Simulation summary

HSE06 gives an Ag_Ca⁰ center in AgAl₄Ca₂Ga₃ (P-4m2) (30-atom cell, chemical potentials of the pure elements) (remark: doubtful: it includes the strain energy of another functional's geometry) a formation energy of 2.4 eV.

r²SCAN+rVV10 gives a V_Ni⁰ center (14-fold site) in Ni₆P₂Sr (P4/mmm) (calculated in a cell of 36 atoms) a density of states within about 0.4 eV of the Fermi level of 0.887 states/eV per atom, a spin polarisation near the Fermi level of -28.22 % and a largest spin moment on one atom of 0.812 μB.

r²SCAN+rVV10 gives Al₂Co₃Cu(110) surface (P4mm) (7.9 Å thick) a work function of 4.7 eV.

PBEsol predicts that NbCoP (P-62m) has a computed band gap of 0.0 eV.

r2SCAN predicts that Bi₂O₆ScY (P1) has a density of 7.061 g/cm³, a mean distance to the nearest neighbour of 2.149 Å, a lattice constant a of 6.710 Å, a lattice constant b of 6.728 Å, a lattice constant c of 6.788 Å and a mean distance from Y to its 6 nearest neighbours of 2.305 Å.

BLYP gives Hg substituting for In in Ti3Ir4In (P4/mmm) (1 in 4) a density of states within about 0.4 eV of the Fermi level of 0.672 states/eV per atom.

MACE-MPA-0 (machine-learned potential) gives Mg₂Pd₃Pt (Cmmm) a volume of 16 Å³ per atom.

HSE06 predicts that a Se_S center (site 1 of 2) in Cd₂OS (Cm) (25% Se substitution) has a lattice constant a of 12.93 Å, a lattice constant b of 3.901 Å, a lattice constant c of 6.657 Å, a mean distance from the doped site to its 4 nearest neighbours of 2.618 Å and a change in volume per atom of 1.460 %.